First-principles data

[r2SCAN+SOC] Li2CaPbCl6 in R3: hole-band spin splitting = 20 meV, conduction band spin-splitting energy = 110 meV, conduction-band spin-splitting coefficient α = 0.48 eV Å
[DFT (r2SCAN)] La3NiSi3 in Imm2: site-projected magnetic moment of Ni = -0.04 Bohr magnetons
[DFT (r2SCAN)] Ta3GeC in Cmcm: carbon 2p occupation number per atom = 3.3, occupied C 2p band center relative to the Fermi level = -5.01 eV
[r2SCAN+U] Ni2V2O7 in C2/m: net spin moment = 0.00 Bohr magnetons per atom
[DFT (r2SCAN)] NbMoB3 in Cmcm: ħω_p (intraband, unscreened) = 5.38 eV, lowest unscreened intraband plasma energy over electric-field directions = 3.64 eV, LSPR quality factor −ε′/ε″ (λ = 633 nm) = 0.64, absorptance averaged over the solar spectrum in the opaque limit = 33 %, luminous transmittance of a 10 nm thick film = 23 %, mean imaginary dielectric constant ε₂ due to interband transitions at wavelengths of 800 to 2500 nm = 59
[DFT (r2SCAN)] YAuAs2 in Cmce: colour parameter L* = 77, colour parameter a* = 0.00, colour coordinate b* = 4, chroma C* = 4
[DFT (r2SCAN)] YCo2Al9 in P6/mmm: Y 4d partial density of states at the Fermi level per eV per Y atom = 0.88, Co 3d partial density of states at the Fermi level per eV per Co atom = 0.50, Al 3p partial density of states at the Fermi level per eV per Al atom = 0.10
[r2SCAN+rVV10] MnHf3Te8 in R-3m: formation energy = -0.80 eV atom⁻¹
[DFT (r2SCAN)] AcPtSn2 in Cmcm: tin 5s occupation number per atom = 1.3, occupied Sn 5s band center relative to the Fermi level = -7.87 eV, tin 5p occupation number per atom = 2.7, occupied Sn 5p band center relative to the Fermi level = -3.24 eV
[r2SCAN+rVV10] MgAu2F8 in C2/m: Au–F nearest-neighbor distance = 1.91 Å, Mg–F nearest-neighbor distance = 1.96 Å
[r2SCAN shifted to the HSE06 gap] Na2ZrMo3O12 in C2/c: long-wavelength limit of the optical refractive index n∞ = 2.12, high-frequency dielectric constant ε∞ = 4.51, index of refraction n for 589 nm light = 2.19, long-wavelength birefringence = 0.079, optical anisotropy Δn (589 nm) = 0.087, Abbe number Vd = 24
[r2SCAN+rVV10] C6H18F4GeP2 in P21/c: principal EFG component Vzz at the Ge site = -9.35 ×10²¹ V/m², Ge quadrupolar asymmetry parameter ηQ = 0.14, magnitude of CQ(Ge) = 44.3 MHz, highest Ge NQR frequency = 7.37 MHz, principal EFG component Vzz at the P site = -5.73 ×10²¹ V/m², P quadrupolar asymmetry parameter ηQ = 0.14